| Crystal | Space group | System | Functional | Result |
|---|---|---|---|---|
| VCrPt4 | Pmmm | +3% uniaxial strain along [010] | DFT (PBEsol) | lowest zone-center optical phonon frequency (negative if imaginary) 67.96 cm-1 |
| BaPt2Zn2 | I4/mmm, tetragonal | under +1.12% shear between [100] and [001] | r2SCAN meta-GGA | lowest zone-center optical phonon frequency (negative if imaginary) 63.81 cm-1 |
| Ga6AlN7 | R3m, rhombohedral | - | PET-MAD-S 1.6 (machine-learned potential) | lowest zone-center optical phonon frequency (negative if imaginary) 69.40 cm-1; κ_l,avg (300 K) 127.9 W/mK; κ_lat ⊥ c at 300 K 141.6 W/mK; phonon thermal conductivity along the c-axis at 300 K 100.5 W/mK; average κ_L at 300 K (isotopically pure) 151.1 W/mK |
| GaPd2Cu | Fm-3m, cubic | - | MACE-MPA-0 (machine-learned potential) | lowest zone-center optical phonon frequency (negative if imaginary) 126.2 cm-1 |
| CdTl4Sb4Se | R3m, rhombohedral | - | DFT (PBEsol) | lowest zone-center optical phonon frequency (negative if imaginary) 17.63 cm-1 |
| VIrCo | P63/mmc | +1.5% biaxial strain in the (0001) plane | MACE-MPA-0 (machine-learned potential) | lowest zone-center optical phonon frequency (negative if imaginary) 77.55 cm-1 |
| BeCdO2 | I-42d, tetragonal | at 12 gigapascals | DFT (PBEsol) | lowest zone-center optical phonon frequency (negative if imaginary) 119.7 cm-1; average electronic part of the relative permittivity 4.694; static refractive index n(0) averaged over directions 2.167; optical anisotropy Δn (n_e − n_o) -0.002 |
| δ-AuSn | P6_3/mmc, hexagonal | - | DFT (PBEsol) | lowest zone-center optical phonon frequency (negative if imaginary) 53.57 cm-1 |
| Zn2Mg2SeTe3 | R3m, rhombohedral | keeping the Cd2Mg2SeTe3 lattice | r2SCAN meta-GGA | lowest zone-center optical phonon frequency (negative if imaginary) 35.82 cm-1; average electronic part of the relative permittivity 6.154; static refractive index n(0) averaged over directions 2.481 |
| InAl3P2As2 | R3m | - | r2SCAN meta-GGA | lowest zone-center optical phonon frequency (negative if imaginary) 54.58 cm-1; average electronic part of the relative permittivity 8.296; static refractive index n(0) averaged over directions 2.880; optical anisotropy Δn (n_e − n_o) 0.025 |
| Ag2ZnO2 | Ibam, orthorhombic | - | DFT (PBEsol) | lowest zone-center optical phonon frequency (negative if imaginary) 51.84 cm-1 |
| InCdAs2 | P2/m, monoclinic | - | DFT (PBEsol) | lowest zone-center optical phonon frequency (negative if imaginary) 51.03 cm-1 |